When Cd1 Li2 S3 Se1 Sn1 (Cm) is calculated with DFT-PBEsol, the average electron effective mass is 0.22 m_0.